Task: estimate the r2SCAN+rVV10 result for atomic N adsorbed on bare 4H-SiC(11-20) (coverage 0.93 per nm²) (remark: a bond of the surface opens).
Answer: d$_{min}$(N_ads-Si_surf) 1.73 angstrom and d$_{min}$(N_ads-C_surf) 1.53 angstrom